monoclinic TlAgHgSe3 (Cm, no. 8) by r2SCAN+rVV10 => formation energy from the elements -0.21 eV atom⁻¹
monoclinic MnV4N5 (Cm, no. 8) by r²SCAN => formation energy from the elements -1.16 eV atom⁻¹
monoclinic CuNCl (C2/m, no. 12) by r2SCAN+D3 => formation energy from the elements -0.40 eV atom⁻¹
monoclinic UTa4Si3 (C2/m, no. 12) by PBE => formation energy from the elements -0.51 eV atom⁻¹
cubic TiTc3 (Fm-3m, no. 225) by r²SCAN => formation energy from the elements -0.26 eV atom⁻¹
Sr4CaO5 (C2/m) by HSE06 => formation energy from the elements -2.79 eV atom⁻¹
α-ferrous sulphate (Cmcm, no. 63) by PBE => formation energy from the elements -1.20 eV atom⁻¹; vs measured: formation enthalpy -928.85 kJ/mol, or -1.6045 eV/atom (298 K)
tetragonal tungsten silicide by r²SCAN => formation energy from the elements -0.31 eV atom⁻¹; vs measured: formation enthalpy -22 kcal/mol (C11 tetragonal)
rhombohedral RbK2Ag3As2 (R-3m, no. 166) by r2SCAN+rVV10 => formation energy from the elements -0.43 eV atom⁻¹
monoclinic Li2AlBS4 (P21, no. 4) by PBE => formation energy from the elements -1.01 eV atom⁻¹
monoclinic Na5Cu3Au2O10 (C2/m, no. 12) by r2SCAN+rVV10 => formation energy from the elements -1.07 eV atom⁻¹
tetragonal Pa2Rh6B (P4/mmm, no. 123) by r²SCAN => formation energy from the elements -0.92 eV atom⁻¹
monoclinic Ca3Mn4O8 (C2, no. 5) by r²SCAN => formation energy from the elements -2.43 eV atom⁻¹
tetragonal Mg4Co2GeO8 (P4/nmm, no. 129) by r2SCAN+U => formation energy from the elements -2.37 eV atom⁻¹
orthorhombic K4PtSe5 (Pmm2, no. 25) by r2SCAN+rVV10 => formation energy from the elements -0.98 eV atom⁻¹
tetragonal CuCo4S4 (P-42m, no. 111) by r²SCAN => formation energy from the elements -0.34 eV atom⁻¹
orthorhombic Li3Ni2In3O8 (F222, no. 22) by r2SCAN+U => formation energy from the elements -1.80 eV atom⁻¹
monoclinic U2BN (P21/m, no. 11), NM calculation by r²SCAN => formation energy from the elements -0.73 eV atom⁻¹
rhombohedral LaNi12B6 (R-3m, no. 166) by PBE => formation energy from the elements -0.40 eV atom⁻¹
monoclinic PbSnS2 (P21/m, no. 11) by r²SCAN => formation energy from the elements -0.56 eV atom⁻¹
tetragonal Sr2TiRuO6 (P4/mbm, no. 127) by r²SCAN => formation energy from the elements -2.76 eV atom⁻¹
tetragonal CoSbO4 (P-421m, no. 113) by r2SCAN+U => formation energy from the elements -1.45 eV atom⁻¹
orthorhombic K2PdSb2 (Cmcm, no. 63) by r2SCAN+rVV10 => formation energy from the elements -0.57 eV atom⁻¹
tetragonal BiCuGa2Te2 (I-4m2, no. 119) by HSE06 => formation energy from the elements -0.28 eV atom⁻¹
monoclinic Pb2MgF6 (P21/c, no. 14) by HSE06 => formation energy from the elements -2.81 eV atom⁻¹
tetragonal Lu2TaIr5Si2 (P4/mbm, no. 127) by PBE => formation energy from the elements -0.88 eV atom⁻¹
monoclinic Ca7NbSi2N9 (P21/m, no. 11) by r²SCAN => formation energy from the elements -1.40 eV atom⁻¹
NiCoSe2 (P-3m1), no spin by r²SCAN => formation energy from the elements -0.18 eV atom⁻¹
orthorhombic LiNiCoO4 (Imma, no. 74) by r2SCAN+U => formation energy from the elements -1.35 eV atom⁻¹
rhombohedral LaCr3O6 (R3, no. 146) by PBE => formation energy from the elements -2.27 eV atom⁻¹
tetragonal TaNbSi (P4/mbm, no. 127) by PBE => formation energy from the elements -0.58 eV atom⁻¹
Eu2H3I (P-3m1) by r2SCAN+rVV10 => formation energy from the elements -1.03 eV atom⁻¹